Simulation summary

tetragonal perovskite BaTiO$_{3}$, $\mathrm{P_{O}}$, Wyckoff site 1b, x = 0.5, y = 0.5, z = 0.04; HSE06 (remark: further charges may be stable; By its imaginary polar vibration the perfect crystal would distort at 0 K, and these numbers are for the undistorted form); ε(3+/-) − E$_{v}$: 2.58 eV; E$_{c}$ − ε(3+/-): 0.77 eV